DFT results

compound, space group, system, method, remark, solute–vacancy binding enthalpy at 0 K (positive when the pair is bound) [eV]
AlTa₂C, "P6₃/mmc, No. 194", "vacancy-mediated migration of Mg, on the Al sublattice, in a pair with one Al vacancy", RPBE on r2SCAN geometries, not checked against measurements, -0.05
ScAl, Pm-3m, "Ca migration by the vacancy mechanism, starting from Ca on Al's site and a vacancy of Al, whose lowest pair has Ca moved to Sc's site", PBEsol on r2SCAN geometries, not checked against measurements; the host rearranges differently round the pair and the lone vacancy, 0.33